Calculations on one H atom captured in an O vacancy in a-InSnZnO_x (In:Sn:Zn = 4:1:1) (mean over sites, Fermi level at the conduction band minimum, against ½O2 and ½H2) with DFT (r2SCAN) (remark: a learned potential made the glass; not checked against measurements) yield a formation energy (charge +1) of 2.55 eV.

With HISS, we obtain for Cl on O's site in amorphous Ga-Zn oxide (Ga:Zn = 1:1) (mean over sites, Fermi level at the conduction band minimum, against ½Cl2 and ½O2) (remark: a learned potential made the glass; not checked against measurements) a formation energy (charge +1) of 2.86 eV.

With optB88-vdW//rev-vdW-DF2, we obtain for HCOO adsorbed on Ru(0001) precovered with 1.3 chd per nm² (1.59 nm² cell, chd: 1,3-cyclohexadiene) (remark: the same calculation in rev-vdW-DF2 missed its lab check on clean surfaces; the search may have missed a lower arrangement of the layer) a formation energy (against H2O(g), CH4(g) and H2(g)) of 0.46 eV.

Calculations on Ir(CH3C(O)CHC(CH2)O)(acac)2 adsorbed on Ir(100) (acac: acetylacetonate) with RPBE//rev-vdW-DF2 (remark: the same calculation in rev-vdW-DF2 missed its lab check) yield a formation energy (against Ir(s), CH4(g), H2O(g) and H2(g)) of 20.92 eV.